With rVV10, we obtain for Sc2CH2 (#164) a lowest zone-center optical phonon frequency (negative if imaginary) of 207.0 cm-1.
With r²SCAN, we obtain for TiRuAgPt (#47) a computed band gap of 0.00 eV.